DFT results

Calculations on cubic HfO2 in Fm-3m with PW91 (remark: doubtful: it includes the strain energy of another functional's geometry) yield a relative energy E_rel (reference: P21/c structure) of 83.54 meV/atom.